Calculated properties

We ran PBEsol on Zn-Hf co-doped wurtzite AlN with 8.33% Zn and 8.33% Hf on the cation sites ((0001) growth plane, -1% biaxial strain, disorder represented by a single quasi-random Al₄₀Zn₄Hf₄N₄₈ supercell) (remark: not checked against measurements) and found that its longitudinal sound speed along c at open circuit is 8.93 km/s. When a substitutional nitrogen impurity (N_O) in amorphous In₂O₃ (on a threefold-coordinated O site with In neighbors at 2.02, 2.10 and 2.16 Å in the pristine host) is calculated with HISS (remark: a learned potential made the glass; not checked against measurements, and a related check on crystals missed; a single hole may be bound too weakly; one site in one model), the effective correlation energy U is 1.08 eV. When an O atom (neighbours In at 2.17 Å (which has 6 O), In at 2.23 Å (5 O), In at 2.23 Å (5 O), In at 2.27 Å (6 O)) in amorphous In-Ga-Zn oxide (In:Ga:Zn = 10:1:1) (defect-free, quenched sample 4, 1 eV broadening, energy scale calibrated to ZnO's measured peak) is calculated with LAK with a full core hole on r2SCAN geometries (remark: such values missed their lab check; a learned potential made the glass), the onset of the O K-edge absorption (where the cross-section reaches 0.25 Mb) is 530.93 eV, the centroid of the O K-edge absorption (over 528 to 548 eV) is 538.29 eV, the peak energy of the O K-edge absorption (1st of 2 peaks) is 532.7 eV and the peak energy of the O K-edge absorption (2nd of 2 peaks) is 538.2 eV. When orthorhombic TaPt₂ (Cmcm) (crystal structure from r²SCAN, lattice constants ordered c < b < a) is calculated with r2SCAN with spin–orbit coupling + Boltzmann transport with a constant relaxation time (remark: the same calculation in r2SCAN missed its lab check on Hall coefficients for a constant mean free path), the ordinary weak-field Hall coefficient at 295 K (negative if electron-like) (field along a) is 3.39 ×10⁻¹⁰ m³/C, the ordinary weak-field Hall coefficient at 295 K (negative if electron-like) (field along b) is 1.16 ×10⁻¹⁰ m³/C, the ordinary weak-field Hall coefficient at 295 K (negative if electron-like) (field along c) is 2.85 ×10⁻¹⁰ m³/C and the ordinary weak-field Hall coefficient at 295 K (negative if electron-like) (averaged over directions) is 2.47 ×10⁻¹⁰ m³/C. We ran r2SCAN+rVV10 on the reaction Hf-O + HF → Hf-F + H-O of one molecule with one Hf-O bond in amorphous Hf2Si2O5N2 (at one 1.96 Å bond picked for a low product, with the attacked Hf bonded to 6 O, and the leaving O to 2 Hf at an angle of 147° to the bond) (remark: a learned potential made the glass; the molecule splits at another bond first; the attacked bond doesn't fully break) and found that its calculated gap of the cell at Γ (in the product) is 3.28 eV. We ran r2SCAN+rVV10 on rescaled r2SCAN geometries on S interstitial migration in cubic RuAl (ruthenium aluminide) (Pm3̄m) (remark: not checked against measurements) and found that its migration barrier for diffusion in three dimensions (without zero-point energy) is 1.14 eV and its migration barrier for diffusion in three dimensions (with zero-point energy from r2SCAN) is 1.12 eV. We ran ωB97M-V/SMD//B3LYP-D4 on the transformation of HF plus SiF(NH₂)₂(NHSiH₃) into SiH₃(NH₂) plus SiF₂(NH₂)₂ under aqueous conditions (1 M undissociated species in pure water, implicit solvent only) (remark: checked against only a few measurements; the continuum hydrates HF too weakly) and found that its Gibbs energy of reaction at 25 °C is -77.1 kJ/mol and its electronic energy of reaction is -70.9 kJ/mol. We ran LAK on r2SCAN geometries on a Ga atom (bonded to 4 O; 3.28 Å from the defect) at interstitial H (charge -1; as a hydroxyl; nearest metals Ga at 2.4 Å, In at 2.6 Å, Zn at 2.9 Å, Ga at 3.1 Å and Ga at 3.3 Å) in a-In–Ga–Zn–O with cation ratio In:Ga:Zn = 1:1:2 (remark: such values missed their lab check; a learned potential made the glass; metals trap two of the electrons, and in HSE06 such forms are almost never as stable as charge +1; includes a lasting rearrangement of the glass) and found that its quadrupole coupling C_Q of ⁷¹Ga is -12.9 MHz.